Calculated properties

Y11Nb3O24 (P1), (12-1) surface, ending in 5 O over 4 O, from the bulk band edges
functional: HSE
electron affinity: 2.20 eV

Hg<sub>2</sub>P<sub>2</sub>O<sub>7</sub>·2H<sub>2</sub>O (No. 2), Li replacing Hg (Li<sub>Hg</sub>), 2i site at (0.19, 0.23, 0.02)
functional: r2SCAN with HSE06 band edges
remark: further charges may be stable
unpaired electrons (charge 0): 1
unpaired electrons (charge -1): 0.00

Ag2GeS3 (Cmc21), self-trapped electron
functional: r²SCAN
remark: no self-trapped carrier was found
trapping energy: 0.00 eV

antiperovskite PdFe<sub>3</sub>N, (110) surface plane, outermost layer half a plane of Fe, subsurface FePdN
functional: r²SCAN
work function: 3.87 eV